MgCu4Sn-type LaMgNi4; DFT (r2SCAN); enthalpy of formation: -0.24 eV atom⁻¹
TiTa2Pd in P4mm; DFT (r2SCAN); spectral width of the hyperbolic regime: 0.00 eV; absorptive part ε2 of the interband dielectric function averaged from 800 to 2500 nm: 48
LiTlMnBr4 in I-4; r2SCAN+U+rVV10; m* of holes parallel to the (001) plane: 1.8 m₀; hole eff. mass (c direction): 1.8 m₀
Br1 Gd1 S1 in P21/c, #14; r2SCAN+rVV10; S quadrupolar coupling magnitude: 2.12 MHz; frequency of the uppermost S NQR line: 1.19 MHz; zz component of the Br electric-field-gradient tensor in its principal axis system: -11.3 ×10²¹ V/m²; EFG asymmetry (Br): 0.83; Br quadrupolar coupling magnitude: 84.6 MHz; frequency of the uppermost Br NQR line: 46.9 MHz
cubic Laves phase HfCo2; DFT (r2SCAN); magnitude of ms(Hf) with SOC: 0.27 μB; magnitude of ms(Co) with SOC: 1.34 μB; net μ_spin (SOC): 2.03 μB per formula unit
ordered Ba0.2Sr0.4Ca0.4F2 in I4/mmm, #139; hybrid DFT (HSE06); theoretical energy gap: 8.63 eV
Ag1 B1 Se2 in P21, #4; r2SCAN+rVV10; hole density-of-states effective mass: 2.8 m₀; effective density of states in the valence band at room temperature: 1.2e+20 cm^-3; valence-band separation Ev1 − Ev2: 0.37 eV
Co1 O3 Sn1 in R3c, #161; r2SCAN+U; maximum local spin magnetic moment μ_spin within a sphere: 2.57 μB; avg. spin splitting (VBM − 1 eV to VBM): 0.026 eV; splitting between spin-up and spin-down bands averaged over the bottom 1 eV of empty states: 0.00 eV; total energy of the lowest non-AM ordering minus that of the lowest AM ordering: 5.2 meV per magnetic atom